DFT results

According to r2SCAN+rVV10, the reaction P-O + CH3OH → P-OCH3 + H-O of one molecule with one P-O bond in glassy phosphosilicate network of composition Si32P4O74 with 0.125 P atoms per Si (at one 1.59 Å P–O bond picked for a low product, with the attacked P bonded to 4 O, and the leaving O to 2 P at 132° to the bond, with the molecule next to it before reaction) (remark: the glass is a bond-switching model) has an internuclear distance r between the attacked phosphorus and the leaving oxygen of 1.59 Å, a separation between the P under attack and the incoming molecule's O of 3.64 Å, a distance between the O of the molecule and the transferred H of 0.98 Å and a separation between the departing oxygen and the hydrogen being transferred of 3.39 Å.